Calculated properties

Q: What does DFT-r2SCAN give for Ge3S4Se2 in No. 164 (remark: doubtful: so small a gap may close between the k-points)?
A: The calculated band-gap energy is 0.08 eV.

Task: estimate the RPBE result for AgCrSeTe in No. 160 (P = 2 GPa).
Answer: cell volume per atom 28.5 Å3/atom

Q: What does r2SCANh+D4 give for Ag2GaAlS4 in No. 82 (biaxially strained by +0.8% in the (001) plane)?
A: The calculated lowest direct bandgap is 2.645 eV.

Task: estimate the DFT-r2SCAN result for LiBiTi2O6 in R3 (-1% biaxial strain in the (0001) plane).
Answer: strain along the (0001) plane normal 0.519 %

Q: What does DFT-r2SCAN give for Y3Pd4 in No. 148 (P = 2 GPa)?
A: The cell volume per atom is 20.2 Å3/atom.

Task: estimate the DFT-HSE06 result for BiFeO3 in No. 99 (P = 2 GPa).
Answer: magnetic moment 0.00 μB per atom
Measurements on BiFeO3 (perovskite) find a saturation moment per atom of 0.01 μB (in a saturating field, 5 K, weak ferromagnetism of canted antiferromagnet, epitaxial film, SQUID magnetometry).

Task: estimate the PBE+D3(BJ) result for SiPCl in No. 46 (P = 1 GPa).
Answer: cell parameter a 5.557 Å, length of lattice vector b 9.219 Å, unit-cell parameter c 5.493 Å, volumetric mass density 2.231 g cm⁻³, average nearest-neighbour interatomic distance 2.199 Å and average distance from the P site to its 2 nearest neighbors 2.136 Å

Q: What does rev-vdW-DF2 give for AuPb2Sn2 in No. 37 (biaxially strained by -1% in the (001) plane)?
A: The cell volume per atom is 29.0 Å3/atom.

Q: What does DFT-PBE give for Ta3W2C5 in No. 139 (biaxially strained by -1.6% in the (001) plane)?
A: The electronic DOS in a window of about ±0.2 eV centered on the Fermi energy is 0.323 states/eV per atom, the E_strain is 15.68 meV atom⁻¹ and the average in-plane stress (tensile positive) is -14.90 GPa.

Q: What does DFT-PBEsol give for Zr2SiGe in Pmn21?
A: The cell parameter a is 3.827 Å, the length of lattice vector b is 6.988 Å, the unit-cell parameter c is 5.320 Å, the volumetric mass density is 6.609 g cm⁻³ and the average nearest-neighbour interatomic distance is 2.632 Å.

Task: estimate the DFT-HSE06 result for MgNiTi2O6 in No. 146.
Answer: maximum local spin moment 1.701 μB

Task: estimate the DFT-PBEsol result for Mg2ScPO2 in No. 139.
Answer: cell volume per atom 13.4 Å3/atom

Task: estimate the DFT-PBEsol result for HfZrSnGeO8 in I-4.
Answer: volumetric mass density 7.534 g cm⁻³, average nearest-neighbour interatomic distance 1.928 Å, cell parameter a 4.973 Å, unit-cell parameter c 10.50 Å and average distance from the Sn site to its 4 nearest neighbors 1.988 Å

Task: estimate the vdW-DF-C09 result for FePTe3 in C2/m.
Answer: cell volume per atom 24.3 Å3/atom

Q: What does DFT-PBEsol give for InGa5N6 in No. 8 (biaxially strained by -0.5% in the (001) plane)?
A: The cell parameter a is 11.90 Å, the length of lattice vector b is 3.216 Å, the unit-cell parameter c is 7.748 Å, the volumetric mass density is 6.355 g cm⁻³, the average nearest-neighbour interatomic distance is 1.954 Å and the minimum distance from N to its nearest neighbors is 1.915 Å.

Q: What does DFT-PBEsol give for Co5PdGe2Si in No. 38 (P = 3 GPa)?
A: The electronic DOS in a window of about ±0.2 eV centered on the Fermi energy is 0.880 states/eV per atom, the spin polarization near E_F is -45.05 % and the maximum local spin moment is 0.963 μB.

Q: What does DFT-PBEsol give for Ni2GeSi in No. 31 (biaxially strained by +2% in the (001) plane)?
A: The cell parameter a is 3.430 Å, the length of lattice vector b is 5.362 Å, the unit-cell parameter c is 5.524 Å, the volumetric mass density is 7.130 g cm⁻³, the average nearest-neighbour interatomic distance is 2.310 Å and the minimum distance from Si to its nearest neighbors is 2.265 Å.

Task: estimate the vdW-DF-C09 result for L10 PtPd in No. 123 (biaxially strained by -1.5% in the (001) plane).
Answer: cell volume per atom 14.7 Å3/atom

Task: estimate the vdW-DF-C09 result for Al8As7Sb in No. 6.
Answer: calculated band-gap energy 1.35 eV

Task: estimate the DFT (LDA) result for Se in C2/m (remark: doubtful: it includes the strain energy of another functional's geometry).
Answer: ΔE relative to P3121 72.44 meV atom⁻¹

Task: estimate the DFT-PBE result for Y2Zn17 in R-3m (remark: doubtful).
Answer: electronic DOS in a window of about ±0.4 eV centered on the Fermi energy 0.248 states/eV per atom

Q: What does DFT-r2SCAN give for La2ScRuO6 in No. 123 (P = 6 GPa)?
A: The magnetic moment is 0.10 μB per atom.

Q: What does DFT-PBEsol give for YSc in No. 187 (+1.5% uniaxial deformation along [0001], cell otherwise fixed)?
A: The average nearest-neighbour interatomic distance is 3.353 Å, the minimum distance from Sc to its nearest neighbors is 3.353 Å and the first-shell Sc bond distance (max.) is 3.446 Å.

Task: estimate the DFT-PBE result for α-ScHO2 in Pnma.
Answer: cell parameter a 10.37 Å, length of lattice vector b 3.239 Å, unit-cell parameter c 4.816 Å, volumetric mass density 3.200 g cm⁻³ and average nearest-neighbour interatomic distance 1.461 Å
When ScHO2 (orthorhombic, Cmcm) is measured, the density is 3020 kg/m³, or 3.02 g/cm³.